Simulation summary

Germanium replacing boron (Ge$_{B}$) in Be$_{2}$H$_{4}$BNO$_{3}$F$_{2}$ (No. 146) (substituted fraction x = 1/4) was studied in r2SCAN-L, where its net spin moment of the cell equals 1 μB and its largest spin moment on one atom equals 0.340 μB. Within r²SCAN, a neutral Al vacancy (site 7 of 8) in TiW2MoAl12 (Pmm2) (32-atom cell) is found to have a density of states within about 0.4 eV of the Fermi level of 0.266 states/eV per atom. The (001) surface plane of CoPd$_{2}$Ni$_{5}$ (No. 71) (film 15.0 angstroms in thickness) was studied in BEEF-vdW, where its calculated band gap equals 0.00 eV. Within OFR2, In4Sb4Se3S (Cm) is found to have a hole mass (harmonic mean over directions) of 0.950 m_e. Within DFT-LDA, NbMoCuAl$_{3}$ (No. 186) (remark: doubtful: it includes the strain energy of another functional's geometry) is found to have an energy of formation of -0.31 eV per atom. Ta$_{4}$CdC$_{2}$P (No. 38) was studied in PET-MAD-S 1.6 (machine-learned potential), where its volume equals 14.6 Å³ per atom. Within r2SCAN+D3(BJ), platinum replacing aluminum (Pt$_{Al}$) in rhombohedral BiAlO$_{3}$ (No. 161) (substituted fraction x = 1/8) is found to have a substitution energy of 9.40 eV. The (010) surface plane of Au$_{2}$Ag$_{3}$ (No. 71) (film 8.2 angstroms in thickness) was studied in MACE-MPA-0 (machine-learned potential), where its surface energy equals 0.83 J/m². Within HLE17, antimony replacing sulfur (Sb$_{S}$) (site 1 of 2) in ordered ZnS$_{0.5}$Te$_{0.5}$ (No. 160) (substituted fraction x = 1/8) (remark: doubtful: the moment doesn't fit the electron count, so bands are partly filled on this k-mesh) is found to have a net spin moment of the cell of 0.567 μB and a largest spin moment on one atom of 0.114 μB. ordered Ga$_{0.2}$Al$_{0.8}$N (No. 87) was studied in r2SCAN+D4, where its volume equals 8.4 Å³ per atom. Sn3GeTe4 (Amm2) was studied in HISS, where its density of states within about 0.4 eV of the Fermi level equals 0.168 states/eV per atom. Within DFT-LDA, a slab cut parallel to the (110) plane of ScPtSn (t ≈ 9 Å, outermost Pt atoms replaced with Au) is found to have a calculated band gap of 0.00 eV. Within SOGGA, the (001) surface of GaTaO4 (C2/m) (6.4 Å film) is found to have an electron affinity of 2.99 eV. Within r2SCAN+D3(BJ)-ATM, P substituting for O (next to 2 Ta) in Ca2Ta2O7 (Fd-3m) (1 in 28) is found to have a substitution energy of 8.46 eV. Lead replacing arsenic (Pb$_{As}$) (next to 3 Hf and 3 Ta) in HfTa$_{3}$C$_{2}$As$_{2}$ (No. 156) (substituted fraction x = 1/8) was studied in TM, where its substitution energy equals 2.76 eV. Within GGA-PBEsol, the (001) surface plane of Sn$_{2}$HgBi$_{2}$ (No. 2) (film 17.2 angstroms in thickness) is found to have a surface energy of 0.54 J/m². YAsTe (No. 62) was studied in PET-MAD-S 1.6 (machine-learned potential), where its volume equals 25.5 Å³ per atom. Niobium replacing vanadium (Nb$_{V}$) in Ta$_{2}$V$_{3}$Mo (No. 166) (substituted fraction x = 1/12) was studied in GGA-PBEsol (remark: doubtful: the average over energy may be far from the value at the Fermi level itself, and can even change the other way), where its density of states within about 0.4 eV of the Fermi level equals 0.717 states/eV per atom. Zr$_{2}$ZnN (No. 63) was studied in PET-MAD-S 1.6 (machine-learned potential), where its lowest optical phonon at the zone centre (negative if imaginary) equals 103.2 cm⁻¹. Within DFT-LDA, the (11-20) surface of HgSnSe (P3m1) (6.2 Å film) is found to have an electron affinity of 3.75 eV. Within MACE-MPA-0 (machine-learned potential), Zr$_{5}$Sc$_{3}$Si (No. 42) is found to have an energy of formation of -0.13 eV per atom. Within r2SCAN+D3(BJ), a two-dimensional (2D) nanosheet of ordered PtS$_{1.5}$Se$_{0.5}$ (No. 12) (2-layer stack) is found to have an electron affinity of 4.78 eV. Within HSE, Mg substituting for Ti (11-fold site) in Ti2Sn (P63/mmc) (1 in 24) is found to have a substitution energy of 1.18 eV. The (100) surface plane of Au$_{2}$Zn$_{2}$In (No. 127) (film 7.8 angstroms in thickness) was studied in PBEsol+SOC (remark: doubtful), where its work function equals 4.57 eV. Pt7Au2 (P-31m) was studied in PET-OMAD-S (machine-learned potential), where its volume equals 15.4 Å³ per atom. Within HISS, the (11$\bar{2}$0) surface plane of Zr$_{6}$Ti$_{12}$O (No. 166) (film 9.0 angstroms in thickness) is found to have a work function of 3.19 eV. The (100) surface of AuAsTe (C2/m) (17.7 Å film) was studied in MS0, where its work function equals 4.66 eV. Aluminum replacing silicon (Al$_{Si}$) (site 1 of 10) in SnSi$_{5}$ (No. 156) (substituted fraction x = 1/30) was studied in PET-OMAD-S (machine-learned potential), where its substitution energy equals 0.43 eV. Within HSE, ordered Sc$_{3}$As$_{2}$Te$_{0.5}$S$_{0.5}$ (No. 12) is found to have a volume of 20.7 Å³ per atom. Within r2SCAN+D3(BJ), indium replacing molybdenum (In$_{Mo}$) (next to 6 S) in TiMoS$_{3}$Te (No. 156) (substituted fraction x = 1/6) is found to have a density of states within about 0.4 eV of the Fermi level of 0.467 states/eV per atom. The (001) surface plane of SrBiAs (No. 63) (film 6.5 angstroms in thickness) was studied in optB88-vdW (remark: doubtful: it includes the strain energy of another functional's geometry), where its surface energy equals 0.62 J/m². Within TM, ScTlGeBr6 (P312) (remark: doubtful) is found to have a mean electron mass of 2.98 electron masses.